amorphous InGaZnO4 of low density (5.24 g/cm³), O atom (bonded to 1 In, 1 Ga and 1 Zn at 1.84 to 2.07 Å), defect-free, quenched sample 8 by LAK on r²SCAN geometries (remark: such values missed their lab check; a learned potential made the glass) => C_Q(¹⁷O) 4.30 MHz